Simulation summary

[r2SCAN] ordered Ga0.75Al0.25P (space group #215), C incorporated on the P sublattice (CP), an ordered alloy: Bader charge on C for defect charge state q = -1 = -1.82 e
[r2SCAN+rVV10] (2×2) reconstruction of clean InP(111)A, neutral C atom on P's site, 1.80 nm² cell (remark: a carrier lies partly on the slab's underside; its electronic state is in doubt): Bader charge of the C atom (in the second atomic layer (a fourfold site)) = -1.39 e